formula  system  method  lowest cerium–phosphoryl O Wiberg bond order  maximum Wiberg bond index between Ce and ligand phosphoryl O  smallest WBI between Ce and a coordinated water molecule  greatest Ce–O_w Wiberg index among the water ligands
aqueous species Ce(H2P2O7)(H2O)7⁺  capped square antiprismatic, doublet, ligand bound by 2 phosphoryl O, protonated at phosphoryl O ×2; ligand, in any protonation state: pyrophosphate  ωB97M-V/SMD//B3LYP-D4 with no outer waters  0.37  0.42  0.26  0.29